DFT (r2SCAN) gives orthorhombic Cs2O2 in Immm a magnetic moment per atom of 0.00 Bohr magnetons per atom.

r2SCAN+rVV10 gives rhombohedral NaZn2(BO3)Cl2 in R32 a calculated density of 2.75 g/cc, an energy relative to competing phases of 43 meV per atom and a crystal binding energy relative to isolated atoms of 4.43 eV/atom.

hybrid DFT (HSE06) gives monoclinic EuB4O7 in C2 an E_g (HSE06) of 4.79 eV.

DFT (PBE) gives cubic MnNiBe2 in Fm-3m (transition: Curie) an energy of the disordered local moment (DLM) state above the ordered state of 126 meV per spin, a local magnetic moment size in the magnetically disordered state relative to the ordered state of 94 % and a P(spin-disordered) − P(spin-ordered) of -0.5 GPa.

r2SCAN+U predicts that LiMnAsO4 in Pc has an atomic volume of 13.1 Å³ per atom.

DFT (r2SCAN) predicts that 2H delafossite AgAlO2 has a calculated band-gap energy of 1.90 eV. When AgAlO2 (β, cristobalite type) is measured, the band gap is 2.83 eV.

DFT (PBE) predicts that rhombohedral TlCrS2 in R-3m has a largest atom-resolved magnetic moment of 2.75 μ_B, a saturation magnetization of 0.42 T, an absolute value of the spin polarization at E_F of 93 % and an energy advantage of parallel spin alignment over the best alternative arrangement of 4 meV per magnetic atom. When TlCrS2 (phase not stated) is measured, the saturation moment per atom is 0.497 μB (powder, 3 K).

r2SCAN+U predicts that tetragonal FeOsO4 in I4_1md has a heat of formation of -1.43 eV/atom.